Computed values

LDA predicts that the 16-formula-unit anatase TiO₂ cell containing 2 Ga_Ti and 1 oxygen vacancy (V_O) (energetically preferred among sampled configurations, mechanically free) (remark: the same calculation in r2SCAN+rVV10 missed its lab check; these methods wrongly put other TiO2 phases below rutile) has an energy relative to rutile of -6.9 meV per formula unit.

LDA predicts that α-PbO₂-type TiO₂ co-doped with 1 Ta on Ti sites and 1 N on O sites in 16 formula units (energetically preferred among sampled configurations, mechanically free) (remark: the same calculation in r2SCAN+rVV10 missed its lab check; these methods wrongly put other TiO2 phases below rutile; the α-PbO2-type cell's phonons weren't tested) has an energy relative to rutile of -29.1 meV per formula unit.

r2SCAN+rVV10 gives baddeleyite-type TiO2 with 4 Hf for Ti in 8 formula units (one special quasirandom structure, stress-free) (remark: not checked against measurements; functionals give different forms of the baddeleyite-type cell; these methods wrongly put other TiO2 phases below rutile; the baddeleyite-type cell's phonons weren't tested) an energy relative to rutile of -82.1 meV per formula unit.

PBEsol gives Sc/Sb co-substituted anatase TiO₂ with 2 Sc and 2 Sb on the Ti sublattice per 8 f.u. (energetically preferred among sampled configurations, mechanically free) (remark: the same calculation in r2SCAN+rVV10 missed its lab check; these methods wrongly put other TiO2 phases below rutile) an energy relative to rutile of 12.0 meV per formula unit.

LDA gives an α-PbO₂-type TiO₂ supercell (12 formula units) containing 2 Al on the Ti sublattice and 1 oxygen vacancy (energetically preferred among sampled configurations, mechanically free) (remark: the same calculation in r2SCAN+rVV10 missed its lab check; these methods wrongly put other TiO2 phases below rutile; the α-PbO2-type cell's phonons weren't tested) an energy relative to rutile of -6.6 meV per formula unit.

PBEsol predicts that α-PbO2-type SnO2 (fully relaxed) (remark: the same calculation in r2SCAN+rVV10 missed its lab check; the α-PbO2-type cell's phonons weren't tested) has an energy relative to rutile of 42.0 meV per formula unit.

HSE06 on r2SCAN+rVV10 geometries predicts that anatase TiO2 with 1 Be for Ti and 2 Ta for Ti in 8 formula units (lowest arrangement found, stress-free) (remark: the same calculation in r2SCAN+rVV10 missed its lab check; the rutile cell is partly reconstructed; these methods wrongly put other TiO2 phases below rutile) has an energy relative to rutile of -4.2 meV per formula unit.

HSE06 on r2SCAN+rVV10 geometries predicts that an α-PbO₂-type TiO₂ supercell (12 formula units) containing 2 Ga on the Ti sublattice and 1 oxygen vacancy (energetically preferred among sampled configurations, mechanically free) (remark: the same calculation in r2SCAN+rVV10 missed its lab check; these methods wrongly put other TiO2 phases below rutile; the α-PbO2-type cell's phonons weren't tested) has an energy relative to rutile of 17.2 meV per formula unit.